Calculated properties

Within r2SCAN+rVV10, the reaction P=O + HCl → P(Cl)-OH of one molecule with one P=O bond in P-doped silica glass (PSG, atomic P/Si = 1/8, Si₃₂P₄O₇₄ supercell) (at one 1.45 Å bond picked for a low transition state, with the attacked P bonded to 4 O, and the double bond's O to 1 P, in the product) (remark: the glass is a bond-switching model) is found to have an attacked-P to double-bond-O distance of 1.62 Å, a P–Cl distance (attacked atom to the molecule's Cl) of 2.21 Å, a distance between the Cl of the molecule and the transferred H of 2.53 Å and an interatomic separation of the double bond's O and the transferred H of 1.00 Å.